Simulation summary

Within r2SCAN+rVV10, La$_{2}$BiTe (I4$_{1}$/amd) is found to have a G of 30 GPa and a Young modulus of 77 GPa.
Within r²SCAN, Sc$_{2}$Ir$_{5}$AlB$_{2}$(211) (P4/mbm) is found to have a surface formation energy of 2.52 J m-2.
Within r²SCAN, Th$_{3}$Pb (Pm$\bar{3}$m) is found to have a surface energy for the energetically favored orientation and termination of 1.00 J m-2 and an electron work function for the energetically most favorable surface orientation and termination of 3.53 eV.
Ti$_{4}$Rh$_{4}$SnSb$_{3}$ (P$\bar{4}$3m) was studied in r²SCAN, where its computed E$_{gap}$ equals 0.00 eV.
CoSc8Al7F48 (R-3) was studied in r²SCAN (remark: the magnetic order is undecided), where its maximum atomic magnetic moment μ$_{max}$ equals 3.13 μ_B, its J$_{s}$ equals 0.06 T and its min(E$_{non}$-FM) − E$_{FM}$ equals 0.0 meV per magnetic atom.
Within r2SCAN+rVV10, anti-K2NiF4-type Ba$_{4}$Bi$_{2}$O is found to have a computed smallest direct band-gap energy E$_{g}$,dir of 0.84 eV.
Within HSE, CuMg$_{2}$InSe$_{4}$ (I$\bar{4}$2m) is found to have a computed E$_{gap}$ of 1.90 eV.
Within an optimally tuned hybrid with spin-orbit coupling, LuWN$_{3}$ (R3c) is found to have a computed E$_{gap}$ of 2.13 eV.